Simulation summary

Crystal, Space group, Case, Theory, Theoretical direct band gap [eV]
ordered Hg0.4Zn0.6S0.8Se0.2, R3m, "(11-20) surface plane, 4.0 Å thick film", PBEsol, 1.938